Computed values

Crystal	System	Functional	¹⁴N A-tensor eigenvalue of smallest magnitude [MHz]	Principal component of A(¹⁴N) with the second-largest magnitude [MHz]	Largest-magnitude principal component of the nitrogen-14 hyperfine interaction [MHz]	Core-polarization correction to the ¹⁴N Fermi-contact hyperfine coupling [MHz]
β-Si3N4	vacancy–vacancy defect pair (V_N–V_Si), charge +1, spin 1, on the N site with 3 Si at a mean 1.73 Å, about C1 symmetry, nucleus: N with 2 Si at 1.69 to 1.70 Å, with the most spin	DFT-HSE06	1.52	3.83	56.7	-18.5